{"formula": "AlN", "case": "Zn_Al-V_Al, in its lowest form at each charge", "xc": "DD-r2SCAN", "remark": "the spin is unsure; its two charges lie on unlike sites or axes; not checked against measurements", "acceptor ionization energy (0/-) [eV]": 2.12, "d(E_T − E_V)/dp, 0/-1 level [meV/GPa]": -8, "pressure dependence of the (0/-1) level depth below E_C, d(E_C − E_T)/dP [meV/GPa]": 52}
{"formula": "baddeleyite-type HfO2", "case": "V_Hf-H_i, net spin 0 μB at charge -1 and 1 μB at charge -2, in a metastable form at charge -2", "xc": "r²SCAN", "remark": "one charge is never the lowest (negative U); this method missed its lab check", "(-/2-) defect level above the top of the valence band [eV]": 1.13, "(-/2-) defect level below the bottom of the conduction band [eV]": 3.46}
{"formula": "α-quartz SiO2", "sg": "#154", "case": "Al_Si-F_i, net spin 0 μB at charge 0 and 1 μB at charge -1", "xc": "DD-r2SCAN", "remark": "the same atoms are lower as another defect", "acceptor ionization energy (0/-) [eV]": 3.83, "(0/-) defect level below the bottom of the conduction band [eV]": 6.75}